DFT results

According to HSE06, Au2AgAl (P4/mmm) has a bulk modulus of 121 GPa. At the PET-MAD-S 1.6 (machine-learned potential) level, ordered Sr0.5Ca0.5Ag (Fm-3m) shows a bulk modulus of 39 GPa. At the LDA level, InNi2Ta (Fm-3m) shows a bulk modulus of 213 GPa. According to PET-OMat-S (machine-learned potential), HfRuSn (F-43m) has a bulk modulus of 126 GPa. At the r²SCAN level, CdSe2Sn (P4/mmm) shows a bulk modulus of 60 GPa. According to rVV10, ordered Zr0.75Ti0.25Se2 (R-3m) has a bulk modulus of 34 GPa. At the PBEsol level, Co2NiP6Si3 (C2) shows a bulk modulus of 120 GPa. According to PBEsol, K3Rb3SSe3Te2 (R3) has a bulk modulus of 16 GPa.